Calculated properties

Within r2SCAN, the (112) surface of Zn₈Be₈Ge₁₅RuN₃₂ [P-4] (remark: may be polar) is found to have a γ_surf of 2.50 J m⁻².
Within r2SCAN, the (10-12) surface of Ta₄CN₃ [P-6m2] is found to have a γ_surf of 2.91 J m⁻².
Within r2SCAN, the (230) surface of SnBeZnGeN₄ [Pc] (remark: may be polar) is found to have a γ_surf of 1.84 J m⁻².
Within LDA, the (101) surface of Sn₂Pd₂TiSc [P-4m2] is found to have a γ_surf of 1.55 J m⁻².